S₄TiV₂ (space group C2/m) / r²SCAN / stiffness coefficient c46: 15.4 GPa
SrCoGa5 (space group P4/mmm) / r²SCAN / ε2^inter(0.5 eV): 41 / ε2^inter(0.75 eV): 30 / ε2^inter(1 eV): 36 / ε2^inter(1.25 eV): 39 / ε2^inter(1.5 eV): 31 / ε2^inter(2 eV): 35
Bi₂IrLiO₆ (space group P2₁/c) / r²SCAN / me* (DOS): 3.6 m0 / Nc at 300 K: 1.7e+20 per cm³ / energy difference from the first conduction band to the next with the same spin: 0.00 eV / effective hole mass: 1.9 m0 / density of states effective mass of holes: 2.7 m0 / effective density of states at the valence band edge at 300 K: 1.1e+20 per cm³
Ca₄Ir₂Mg₃ (space group C2/m) / r²SCAN / ε2^inter(0.5 eV): 56 / ε2^inter(0.75 eV): 46 / ε2^inter(1 eV): 29 / ε2^inter(1.25 eV): 21 / ε2^inter(1.5 eV): 18 / ε2^inter(2 eV): 10
Sc5Rh6Al (space group Immm) / r²SCAN / unscreened free-electron (Drude) plasma energy: 3.38 eV / unscreened plasma energy (minimum over polarisation directions): 3.26 eV / lowest plasmon frequency: 12.33 eV / −Re(ε)/Im(ε) at a wavelength of 633 nm: 0.41 / αs (opaque sample): 42 % / visible light transmittance of a 10 nm film: 41 %
As₂CoMg₂Rh (space group Ibam) / r²SCAN / Fermi-level DOS projected onto Co 3d orbitals (per eV per Co atom): 0.78 / Fermi-level DOS projected onto Rh 4d orbitals (per eV per Rh atom): 0.43 / Fermi-level DOS projected onto As 4s orbitals (per eV per As atom): 0.018 / Fermi-level DOS projected onto As 4p orbitals (per eV per As atom): 0.38
ordered ScGa₀.₈Al₀.₂ (space group P4/mmm) / r²SCAN / plasma energy: 3.45 eV / √⟨v_F²⟩: 4.62 ×10⁵ m/s / ρ·λ: 21.7 ×10⁻¹⁶ Ω m² / smallest principal plasma frequency: 2.95 eV / maximum plasma frequency: 3.67 eV / best-axis ρλ: 19.7 ×10⁻¹⁶ Ω m²
orthorhombic AgO₃Ta / r²SCAN / effective hole mass along the crystallographic c axis: 1.8 m0 / hole effective mass along [010]: 2.8 m0 / mh* along a: 3.2 m0
CoO₃RbYb (space group Cmcm) / r²SCAN+U / E_above_hull: 59 meV per atom / volumetric mass density: 6.09 g/cc / DFT+SOC formation energy: -2.226 eV per atom
Fe₃NbTa₂ (space group P4/mmm) / r²SCAN / real part of the relative permittivity at 633 nm: 3.5 / imaginary part of the dielectric constant at a wavelength of 633 nm: 23
NbBi2 (space group I4/mcm) / r²SCAN+rVV10 / maximum ρλ over the transport axes: 24.6 ×10⁻¹⁶ Ω m²
NaZn13-type Co₁₃La / r²SCAN / site-resolved magnetic moment (La): -0.27 Bohr magnetons
BaCdO₈Se₂ (space group R3̄) / r²SCAN / mean atomic volume: 15 Å³/atom
HfS₄Sn (space group C2/m) / r²SCAN+rVV10 / stiffness coefficient c11: 33.6 GPa / stiffness coefficient c12: 16.3 GPa / stiffness coefficient c13: 25.8 GPa / stiffness coefficient c22: 147 GPa / stiffness coefficient c23: 25.0 GPa / stiffness coefficient c33: 88.3 GPa
AlIr₂Mg (space group P4/mmm) / r²SCAN / magnitude of CQ(Al): 1.60 MHz / maximum aluminum nuclear quadrupole resonance (NQR) frequency: 0.481 MHz
NbRh (space group P4/mmm) / r²SCAN / number of electrons in occupied 4d states per Nb atom: 4.1 / EF-referenced center of mass of the occupied Nb 4d partial DOS: -2.46 eV / number of electrons in occupied 4d states per Rh atom: 8.2 / EF-referenced center of mass of the occupied Rh 4d partial DOS: -2.98 eV